Mg2PdSn (space group Pmmn) was studied in r²SCAN, where its EFG tensor eigenvalue Vzz for Mg equals 0.48 ×10²¹ V/m², its EFG asymmetry parameter η at the Mg site equals 0.82, its magnitude of the Mg quadrupole coupling constant equals 2.31 MHz, its highest pure quadrupole resonance frequency of magnesium equals 0.628 MHz, its EFG tensor eigenvalue Vzz for Pd equals -0.37 ×10²¹ V/m² and its EFG asymmetry parameter η at the Pd site equals 0.08.